| Crystal | Symmetry | System | Functional | Remark | Result |
|---|---|---|---|---|---|
| Rh$_{3}$Bi$_{2}$S$_{2}$ (rhodium bismuth sulfide) | I2$_{1}$3 | neutral H in an interstitial position (H$_\text{i}$), 28-atom host supercell | DFT-r2SCAN | doubtful: the cells may differ in a second way, such as a distortion that only some of them made, so their differences needn't come from the stated change | density of states N(E) averaged over approximately E$_{F}$ ± 0.4 eV 0.414 states/eV per atom |
| Sr$_{2}$MgAg$_{3}$Al$_{4}$ intermetallic | P-4m2 | neutral missing Al atom (VAl) (site 3 of 3), 30-atom host supercell | DFT-HSE06 | - | density of states N(E) averaged over approximately E$_{F}$ ± 0.4 eV 0.432 states/eV per atom |
| TiBi$_{4}$ intermetallic | C2/c | - | DFT-HSE06 | - | density of states N(E) averaged over approximately E$_{F}$ ± 0.4 eV 0.531 states/eV per atom |
| tetragonal ZnV$_{2}$O$_{4}$ | - | Mg incorporated on the vanadium sublattice (Mg$_\text{V}$), site fraction 1/8 | DFT-PBEsol | - | density of states N(E) averaged over approximately E$_{F}$ ± 0.4 eV 0.559 states/eV per atom; spin polarisation near the Fermi level 2.47 %; total magnetic moment per cell 1.347 μB; highest spin moment of any atom 1.266 μB |
| Zr5TaGe4 | P4/m | - | r²SCAN+SOC | - | density of states N(E) averaged over approximately E$_{F}$ ± 0.4 eV 0.599 states/eV per atom |
| β-Cr$_{2}$N | - | As incorporated on the N sublattice (AsN) (site 1 of 2), with 11.1% arsenic | rev-vdW-DF2 | - | density of states N(E) averaged over approximately E$_{F}$ ± 0.4 eV 0.944 states/eV per atom |
| TiMo3Se8 | Pmm2 | - | DFT-r2SCAN | - | density of states N(E) averaged over approximately E$_{F}$ ± 0.4 eV 0.324 states/eV per atom |
| MgY$_{3}$Cu$_{8}$ intermetallic | Cm | Ag incorporated on the Cu sublattice (AgCu) (site 3 of 4), site fraction 1/24 | HISS | - | density of states N(E) averaged over approximately E$_{F}$ ± 0.4 eV 0.457 states/eV per atom |